Calculated properties

When the reaction AlI* + F* + HI(g) → AlI2* + HF(g) at a top Al atom (originally bonded to 5 F) on α-AlF3(11-20) (1.39 nm² cell) is calculated with RPBE//r²SCAN+rVV10 (remark: not checked against measurements; a state may be metastable), the reaction energy of the ligand's uptake is 1.25 eV. We ran rev-vdW-DF2//r²SCAN+rVV10 on the reaction Zr(acac)3* + F* + Hacac(g) → Zr(acac)4* + HF(g) at a top Zr atom (originally bonded to 6 F) on amorphous ZrF4 model (lateral cell area of 1.39 nm²) (remark: not checked against measurements; a state may be metastable; crowded by its periodic images; one site of one small amorphous model) and found that its reaction energy of the ligand's uptake is 0.86 eV. We ran HSE06-D3(BJ)//r²SCAN+rVV10 on the reaction HfCl* + F* + HCl(g) → HfCl2* + HF(g) at a top Hf atom (originally bonded to 6 F; already out on the surface, 6.3 Å from its lattice site) on fluorinated (-111) facet of m-HfO2 carrying 18.3 F per square nanometre (rebuilt surface structure, A_cell = 1.31 nm²) (remark: not checked against measurements; the surface has many rebuilt forms, and lower ones may exist; the surface is metastable, as it has a lower form) and found that its reaction energy of the ligand's uptake is 0.15 eV. We ran RPBE//r²SCAN+rVV10 on the reaction Zr(NMe2)2* + F* + Ga(NMe2)3(g) → Zr(NMe2)3* + GaF(NMe2)2(g) at a top Zr atom (originally bonded to 6 F) on β-ZrF4(-111) (1.80 nm² cell) (remark: not checked against measurements; a state may be metastable) and found that its reaction energy of the ligand's uptake is 0.59 eV. We ran RPBE//r²SCAN+rVV10 on the reaction YH2* + F* + H2(g) → YH3* + HF(g) at a top Y atom (originally bonded to 3 O and 3 F) on fluorinated bixbyite Y2O3(111) with 3.1 F/nm² (lateral cell area of 1.94 nm²) (remark: not checked against measurements) and found that its reaction energy of the ligand's uptake is 2.18 eV. We ran RPBE//r²SCAN+rVV10 on the reaction AlCl3* + PMe3(g) → AlCl3(PMe3)* at a top Al atom (originally bonded to 3 O) on clean amorphous Al2O3 surface (lateral cell area of 1.11 nm²) (remark: not checked against measurements; a state may be metastable; one patch of a glass that a learned potential made) and found that its reaction energy of the ligand's uptake is -0.21 eV.